Simulation summary

Si2ON2 (Cmc21), (110) surface, atoms: as cut; HSE06, as a correction to r2SCAN; HSE06-calculated ionization energy (IE): 6.92 eV; depth of the HSE06 conduction band minimum below the vacuum level: 0.34 eV
double perovskite Ba2MgWO6 (Fm-3m), (110) surface; band alignment in G0W0 (on r2SCAN's bands) (remark: about 1.9 eV less on a face of like energy); ionisation energy of the most stable surface (G₀W₀): 7.30 eV; electron affinity χ at the G_0W_0 level: 2.51 eV
strontium tantalum nitride (Sr2TaN3) (No. 15); r2SCANh; ΔHf: -1.35 eV/atom
MnFeGa (P63/mmc); r²SCAN; shear modulus G: 80 GPa; Young's modulus: 204 GPa
SrCrTeO6 (No. 5); r2SCAN+U; computed E_gap: 1.22 eV
MoTe7S16 (No. 166); HSE06+D3; net spin moment: 0.08 μB/atom
AgCu2SbTe4 (No. 121), nitrogen interstitial; r2SCAN+rVV10; ΔV on adding one N atom: 0.7 Å^3; net cell magnetic moment change ΔM for one added N atom: 0.00 μ_B
PdAl8Si7O28 (No. 1); r²SCAN; net spin moment: 0.00 μB/atom
manganese cobalt germanide (MnCo4Ge6) (No. 164), no spin; r²SCAN; ΔHf: 0.17 eV/atom
strontium palladium fluoride (SrPdF5) (No. 15); HSE; computed E_gap: 2.93 eV
Fe2HfAl (Fm-3m), (221) surface; r²SCAN; surface energy γ: 2.07 J/m²
intermetallic Ti3Ir2In3 (No. 189), neutral indium-site vacancy; r²SCAN; vacancy-induced Δμ_tot: 0.00 μ_B
neodymium nickel silicide (NdNiSi2) (No. 63), neutral nickel-site vacancy; r²SCAN (remark: 4f moments left out); vacancy-induced Δμ_tot: 0.00 μ_B
Cu2ZnSnTe2Se2 (No. 5); r2SCANh; net spin moment: 0.00 μB/atom
Mg7WBe8Si16P32 (No. 82); r²SCAN; ρ: 2.59 g/cm³; decomposition energy ΔEd (compound minus competing phases): 95 meV per atom; cohesive energy: 4.03 eV/atom
(010)-oriented intermetallic Ta8Nb3W2 surface (No. 2); r²SCAN; surface energy γ: 2.83 J/m²
Ti53InC27N27 (P1); r²SCAN; ρ: 5.23 g/cm³; decomposition energy ΔEd (compound minus competing phases): 44 meV per atom; cohesive energy: 6.86 eV/atom; total DOS at the Fermi energy: 0.31 per eV per atom
niobium vanadium carbide (Nb3VC4) (No. 65); r²SCAN; shear modulus G: 210 GPa; Young's modulus: 506 GPa
intermetallic Cr2Mn3Ga (No. 164); r²SCAN; highest magnetic moment on any atom: 3.71 μ_B; spontaneous magnetization: 0.64 T; Fermi-level spin polarization magnitude: 19 %
intermetallic Mo8Cr (No. 139); r2SCAN+rVV10; volume per atom: 15.2 A^3/atom
ZrFe2SiC (No. 63); r²SCAN; ΔHf: -0.44 eV/atom
intermetallic AuCd5 (No. 189); r²SCAN; ΔHf: -0.08 eV/atom
Zr16O31 (P1), no spin; r²SCAN; ρ: 5.75 g/cm³; cohesive energy: 7.49 eV/atom
HgZnO2 (C2/c); r²SCAN; net spin moment: 0.00 μB/atom